Simulation summary

With DFT-r2SCAN, we obtain for CuRh₂Mn [P4/mmm, tetragonal] a 3d-projected local density of states at the Fermi level per eV per manganese atom of 0.56, a 4d-projected local density of states at the Fermi level per eV per rhodium atom of 1.38 and a 3d-projected local density of states at the Fermi level per eV per copper atom of 0.41.
With DFT-r2SCAN, we obtain for Ga₃YSr [Cmcm, orthorhombic] a 4d-projected local density of states at the Fermi level per eV per strontium atom of 0.42, a 4d-projected local density of states at the Fermi level per eV per yttrium atom of 0.83, a 4s-projected local density of states at the Fermi level per eV per gallium atom of 0.008 and a 4p-projected local density of states at the Fermi level per eV per gallium atom of 0.42.
With DFT-r2SCAN, we obtain for InNi₂Gd₂ [Cmmm, orthorhombic] a 5d-projected local density of states at the Fermi level per eV per gadolinium atom of 0.58, a 4f-projected local density of states at the Fermi level per eV per gadolinium atom of 0.034, a 3d-projected local density of states at the Fermi level per eV per nickel atom of 0.43, a 5s-projected local density of states at the Fermi level per eV per indium atom of 0.043 and a 5p-projected local density of states at the Fermi level per eV per indium atom of 0.46.
Calculations on PtIrRh [P4/nmm, tetragonal] with DFT-r2SCAN yield a 4d-projected local density of states at the Fermi level per eV per rhodium atom of 1.51, a 5d-projected local density of states at the Fermi level per eV per iridium atom of 0.85 and a 5d-projected local density of states at the Fermi level per eV per platinum atom of 1.12.